Simulation summary

We ran PET-OMat-S (machine-learned potential) on InGa₄Al₃As₈ [R3m] and found that its shear modulus (Hill average) is 36.36 GPa, its Young's modulus (Hill average) is 90.76 GPa, its elastic constant C11 is 114.5 GPa, its elastic constant C12 is 35.52 GPa, its elastic constant C13 is 29.16 GPa and its elastic constant C33 is 123.8 GPa.